Formula & Symmetry & Case & Method & Result & experiment \\
\hline
Ag$_2$CrFO$_2$ & C2/m, No. 12 & - & PBE+U & energy of formation -1.51 eV/atom & - \\
vanadium dioxide & I4/mmm, No. 139 & spin-restricted & PBE & calculated band gap 0.00 eV & VO2 (monoclinic M): band gap 0.7 eV (approximate, insulating low-temperature phase) \\